DFT results

ZrTiC2 [R-3m]
functional: r2SCAN+rVV10
V/N: 11.6 Å3/atom